Task: estimate the r2SCAN+rVV10 on r2SCAN geometries result for a single Ca interstitial in a-C:H with 36% H content (in charge state +2, E_F = (E_VBM + E_CBM)/2, averaged over the most favourable site per cell) (remark: not checked against measurements; the glass is a bond-switching model; the glass settled further in some cells).
Answer: solution energy (against bulk Ca) 1.32 eV and solution energy (against a free Ca atom) -0.92 eV